[DFT (r2SCAN)] Ca-Pd-Au compound Ca3Pd2Au4 (C2/m): closest Au–Au contact distance = 2.70 angstrom, shortest Pd–Au bond length = 2.72 angstrom, shortest Ca–Au bond length = 2.98 angstrom
[r2SCAN+rVV10] (NH4)2Nd2(CO3)(C2O4)3·2H2O (P-1): shortest H–O bond length = 0.98 angstrom, shortest N–H bond length = 1.03 angstrom, shortest C–O bond length = 1.25 angstrom, shortest Nd–O bond length = 2.42 angstrom
[r2SCAN+rVV10] rubidium lanthanum zirconium selenide (Rb3La3ZrSe8) (R-3m): shortest Zr–Se bond length = 2.74 angstrom, shortest La–Se bond length = 2.99 angstrom, shortest Rb–Se bond length = 3.42 angstrom
[DFT (r2SCAN)] Mg-Au-In compound Mg2Au3In (P4/mmm): shortest Mg–Au bond length = 2.81 angstrom, shortest Au–In bond length = 3.00 angstrom